Calculations on gaseous TiF3(NH2) (name: amidotrifluorotitanium) with ωB97X-D3(BJ) yield a Hirshfeld partial charge on titanium of 0.76 e, a Hirshfeld (stockholder) charge of each F atom of -0.23 e and a Hirshfeld fragment charge of the amide (NH2) ligand of -0.06 e. With ωB97X-D3(BJ), we obtain for gaseous TiCpH2 (name: (cyclopentadienyl)dihydridotitanium) a Hirshfeld partial charge on titanium of 0.37 e, a q_Hirshfeld(Cp) of 0.03 e, a net Hirshfeld charge on each monatomic H ligand of the central Ti of -0.20 e, a Hirshfeld spin population on the Ti atom of 0.96, a total Hirshfeld spin population of the C5H5 fragment of 0.06 and a Hirshfeld spin population ρ_spin of each single-atom H substituent on the central Ti of -0.01. With ωB97X-D3(BJ), we obtain for gaseous TiF2Cl2 (name: dichlorodifluorotitanium) a Hirshfeld partial charge on titanium of 0.63 e, a Hirshfeld (stockholder) charge of each F atom of -0.20 e and a Hirshfeld (stockholder) charge of each Cl atom of -0.12 e. With ωB97X-D3(BJ), we obtain for gaseous TiCl3(OSiMe3)⁻ (doublet, anion of: trichloro(trimethylsiloxo)titanium) a Hirshfeld partial charge on titanium of 0.35 e, a Hirshfeld q_min(Cl) of -0.34 e, a max. Hirshfeld charge on one Cl atom of -0.33 e, a Hirshfeld charge on the trimethylsiloxo ligand of -0.36 e, a Hirshfeld spin population on the Ti atom of 0.89 and a minimum Cl atomic spin population (Hirshfeld) of 0.02. Calculations on gaseous TiCpBr2 (name: dibromo(cyclopentadienyl)titanium) with ωB97X-D3(BJ) yield a Hirshfeld partial charge on titanium of 0.32 e, a q_Hirshfeld(Cp) of 0.10 e, a Hirshfeld (stockholder) charge of each Br atom of -0.20 e, a Hirshfeld spin population on the Ti atom of 0.95, a total Hirshfeld spin population of the C5H5 fragment of 0.05 and a Hirshfeld spin density on each bromine atom of 0.00. Calculations on gaseous TiOF2⁻ (doublet, anion of: difluorooxotitanium) with ωB97X-D3(BJ) yield a Hirshfeld partial charge on titanium of 0.34 e, a Hirshfeld partial charge on oxygen of -0.58 e, a Hirshfeld (stockholder) charge of each F atom of -0.38 e, a Hirshfeld spin population on the Ti atom of 0.99, a Hirshfeld spin population on the O atom of -0.01 and a Hirshfeld spin density on each fluorine atom of 0.01. Calculations on gaseous TiF2(OH)2 (name: difluorodihydroxotitanium) with ωB97X-D3(BJ) yield a Hirshfeld partial charge on titanium of 0.76 e, a Hirshfeld (stockholder) charge of each F atom of -0.24 e and a charge on each hydroxyl ligand (Hirshfeld) of -0.14 e. With ωB97X-D3(BJ), we obtain for gaseous TiCp(OMe)2⁻ (singlet, anion of: (cyclopentadienyl)dimethoxotitanium) (remark: a ground state's spin is unsure; more diffuse functions might bind the anion more; the ion is at best metastable) a Hirshfeld partial charge on titanium of 0.18 e, a q_Hirshfeld(Cp) of -0.43 e, a q_min (Hirshfeld, one OMe ligand) of -0.38 e and a highest Hirshfeld charge on a methoxy ligand of -0.37 e. With ωB97X-D3(BJ), we obtain for gaseous TiCp(NH2)2 (name: diamido(cyclopentadienyl)titanium) a Hirshfeld partial charge on titanium of 0.40 e, a q_Hirshfeld(Cp) of -0.03 e, a Hirshfeld q(NH2) per ligand of -0.19 e, a Hirshfeld spin population on the Ti atom of 0.94, a total Hirshfeld spin population of the C5H5 fragment of 0.06 and a Hirshfeld spin population of each amido (NH₂) group of 0.00. Calculations on gaseous TiCl2Br2⁻ (doublet, anion of: dibromodichlorotitanium) with ωB97X-D3(BJ) yield a Hirshfeld partial charge on titanium of 0.22 e, a Hirshfeld (stockholder) charge of each Cl atom of -0.30 e, a Hirshfeld (stockholder) charge of each Br atom of -0.31 e, a Hirshfeld spin population on the Ti atom of 0.90, a Hirshfeld spin density on each chlorine atom of 0.02 and a Hirshfeld spin density on each bromine atom of 0.03. With ωB97X-D3(BJ), we obtain for gaseous TiCp2Cl (name: chlorobis(cyclopentadienyl)titanium) a Hirshfeld partial charge on titanium of 0.28 e, a net Hirshfeld charge per cyclopentadienyl (Cp) ligand of 0.01 e, a Hirshfeld partial charge on chlorine of -0.29 e, a Hirshfeld spin population on the Ti atom of 0.90, a Hirshfeld spin population on each cyclopentadienyl ligand of 0.05 and a Hirshfeld spin population on the Cl atom of 0.00. Calculations on gaseous Ti(OtBu)3 (name: tris(tert-butoxo)titanium) with ωB97X-D3(BJ) yield a Hirshfeld partial charge on titanium of 0.54 e, a Hirshfeld charge on each tert-butoxo ligand of -0.18 e, a Hirshfeld spin population on the Ti atom of 0.98 and a Hirshfeld spin population on each tert-butoxo ligand of 0.01.